{"compound": "Si2H6 on Ir(211) with 12.8 preadsorbed F atoms per nm²", "system": "slab area 1.09 × 10⁻¹⁴ cm² per cell", "method": "rev-vdW-DF2", "remark": "the layer rearranges into a higher form than its reference, and a lower one may exist; a pose with a barely broken bond is lower; an adsorbed state may be short-lived; it may split as it lands", "nearest-neighbour Si_ads–Ir_surf distance [Å]": 2.78, "nearest-neighbour H_ads–Ir_surf distance [Å]": 1.66, "length of the longest Si-H bond within the adsorbed species [Å]": 1.68, "length of the Si–Si bond in the adsorbed state [Å]": 2.34}